DFT results

| Formula | Space group | System | Functional | Remark | Result |
|---|---|---|---|---|---|
| triclinic WCuO4 | #2 | cadmium substituting for tungsten, 1/4 substitution | DFT-PBEsol | not the ground state; doubtful: the moment doesn't fit the electron count, so bands are partly filled on this k-mesh | average DOS within approximately ±0.4 eV of the Fermi level 0.381 states/eV per atom; spin polarization around the Fermi energy -5.17 %; total spin moment per cell 1.835 μB; largest local magnetic moment (spin contribution) 0.796 μB |
| AgCs2As | #63 | neutral cesium-on-silver antisite, calculated in a cell of 32 atoms | DFT-HSE06 | - | computed widest band gap in the vicinity of the Fermi level 1.287 eV; computed energy of the lowest unoccupied state relative to the highest occupied state 1.287 eV |
| Pt3V | #11 | (1 0 0) surface, 9.4 Å thick film | r2SCAN+rVV10 | - | average DOS within approximately ±0.2 eV of the Fermi level 0.868 states/eV per atom |
| Al2WTi3C2 | #156 | (11-20) surface, 6.0 Å thick film | r2SCAN+SOC | - | average DOS within approximately ±0.2 eV of the Fermi level 0.552 states/eV per atom |
| Ti3GaCN | P-3m1 | neutral Ti vacancy (next to 3 N), 48-atom cell, from the pure elements | SevenNet-0 (machine-learned potential) | - | E_form 3.30 eV |
| Si8C7Ge | #25 | neutral vacant silicon site (site 3 of 6), calculated in a cell of 64 atoms | DFT-r2SCAN | - | mean outward displacement of first-shell atoms from the defect site 0.258 Å; maximum displacement of a host atom from its unrelaxed position 0.286 Å |
| ordered BaPb3Se2.5S1.5 | #139 | - | DFT-r2SCAN | - | average volume per atom 30.3 Å^3/atom |
| NiSi2P3 | #44 | (1 0 0) surface, 3.5 Å thick film | DFT (LDA) | doubtful: it includes the strain energy of another functional's geometry | surface energy 0.97 J/m² |